{"formula": "surface reaction N2H4(ads) → 2 NH2(ads) on Ru(10-15) with 1.8 preadsorbed Cp ligands per nm²", "case": "slab area 1.69 × 10⁻¹⁴ cm² per cell", "xc": "harmonic transition-state theory on optB88-vdW//rev-vdW-DF2", "remark": "the same calculation in rev-vdW-DF2 missed its lab check on clean surfaces' barriers; any barrier to entering the layer is left out", "log10(reaction probability per collision from the gas) at 300 °C, site blocking by the layer ignored": 0.0}
{"formula": "Hf1 O4 Zr1", "sg": "Cmmm", "case": "substitutional W on the Hf site", "xc": "DD-RSH-CAM", "remark": "spin-orbit coupling matters here, and is left out; less sure for a partly filled d or f shell; a charge may not be stable; the carriers may be the host's own", "E(1-/2-) - E_VBM [eV]": 6.20, "E_CBM - E(1-/2-) [eV]": 0.32, "E(2-/3-) - E_VBM [eV]": 6.42, "E_CBM - E(2-/3-) [eV]": 0.10}
{"formula": "NH2/NH-terminated a-Si3N4 (4.3 NH2 nm⁻², 4.3 NH nm⁻²)", "case": "etch step (*N)SiF3 + HF(g) + NH3(g) → *NH + NH3(g) + SiF4(g) (HF breaking the last Si-N back bond, with NH3 as the proton's relay; once the site has reacted with 2 HF), at the silicon atom originally bound to fluorine at 1.58, 1.58 and 1.58 Å and to nitrogen at 1.67 Å, with the 1.67 Å bond being cleaved, 1.16 nm² slab model", "xc": "r2SCAN+rVV10", "remark": "not checked against measurements; its edge-sharing tetrahedra may be unusually reactive; one patch of a glass that a learned potential made; one site of one small amorphous model; the surface is metastable, as it has a lower form", "relative energy of the separated products (separated reactants = 0) [eV]": -0.14, "energy of reaction from infinitely separated reactants to surface-bound products prior to desorption [eV]": -0.93, "product desorption energy (total for both gas molecules) [eV]": 0.79}
{"formula": "the reaction AlH2(N(CH3)2)* → AlH(N(CH3)2)* + H* on Al-terminated NiAl(100)", "xc": "RPBE//rev-vdW-DF2", "remark": "this method puts whole depositions too far uphill", "reaction energy E_rxn, non-interacting separate adsorbates [eV]": 0.03}
{"formula": "pristine (10-10) surface of wurtzite ZnO", "case": "ordered monolayer of the carboxylic acid C12H24O3 (R-COOH → RCOO* + H*, R = 11-hydroxyundecyl, H* on a surface anion), 2.98 × 10¹⁴ molecules/cm², 1 per cell", "xc": "optB88-vdW on rev-vdW-DF2 geometries", "remark": "this kind of calculation missed its lab check; such changes were mostly too negative", "WF shift vs. uncoated substrate (flat-band vacuum-level step) [eV]": -0.69}
{"formula": "TiO2 in non-crystalline form", "case": "one N2 molecule, at one cell's bottleneck, in a ring of 6 Ti and 6 O atoms, centred 1.52 Å from the nearest atom of the undisturbed glass, closest contact N to Ti 2.09 Å", "xc": "r2SCAN+rVV10", "remark": "a learned potential made the glass; bonds of the glass change; one of the path's saddles is unconfirmed, so the barrier may be too low; a lower path may be missing", "hop distance over the barrier [Å]": 2.2, "maximum displacement of any glass atom between the initial and final states of the hop [Å]": 1.6, "single-jump E_a from the less stable side (coarser settings) [eV]": 0.36, "hopping barrier for that one jump from its deeper minimum, using coarser settings [eV]": 0.58}
{"formula": "amorphous In-Ga-Zn-O (In:Ga:Zn = 10:1:1)", "case": "O atom (bonded to 3 In; 3.21 Å from the defect) at interstitial H (charge -1; as H on metal; nearest metals Zn at 1.8 Å, In at 1.9 Å, In at 2.9 Å, In at 3.3 Å and In at 3.4 Å)", "xc": "LAK on r2SCAN geometries", "remark": "such values missed their lab check; a learned potential made the glass; the structure isn't a minimum in HSE06; usually not the lowest form at this charge", "C_Q (e²qQ/h) of ¹⁷O [MHz]": 5.19}
{"formula": "an NbOI2-type monolayer of NbOCl2", "case": "at -2% biaxial strain, relaxed from a polar start", "xc": "GGA-PBEsol", "remark": "not checked against measurements; it has no polar well", "calculated band-gap energy [eV]": 0.65}